According to transition-state theory on r²SCAN+rVV10, the reaction Ge2H6(g) + H* → GeH3* + GeH4(g) (exchange with a surface group; the molecule's Ge atom gives one of its own H atoms to the leaving group, and takes the surface's) at a surface Si atom on (2×1) phase of H-covered Si(001) (cell cross-section 2.36 nm² parallel to the surface) (remark: not checked against measurements; a lower path may exist) has a log10 of the rate coefficient in s⁻¹ for crossing the barrier out of the adsorbed state at 800 °C of 5.2.